First-principles data

Task: estimate the r2SCAN+U result for TlMn2SnO6 (#1).
Answer: mean Bader basin volume (Tl) 15.9 Å³, mean Bader basin volume (Mn) 9.0 Å³, mean Bader basin volume (Sn) 10.5 Å³ and mean Bader basin volume (O) 12.8 Å³

Task: estimate the r2SCAN+rVV10 result for C32H24N2O2 (#2).
Answer: mean Bader basin volume (C) 10.5 Å³, mean Bader basin volume (H) 6.2 Å³, mean Bader basin volume (O) 17.0 Å³ and mean Bader basin volume (N) 10.7 Å³

Q: What does r²SCAN give for Ca2Rh3ZnGa4 (P-4m2)?
A: The mean Bader basin volume (Ca) is 13.6 Å³, the mean Bader basin volume (Rh) is 23.5 Å³, the mean Bader basin volume (Zn) is 16.3 Å³ and the mean Bader basin volume (Ga) is 16.8 Å³.

Task: estimate the r²SCAN result for Sr2Pt2Ge (#43).
Answer: mean Bader basin volume (Sr) 19.2 Å³, mean Bader basin volume (Pt) 28.4 Å³ and mean Bader basin volume (Ge) 23.2 Å³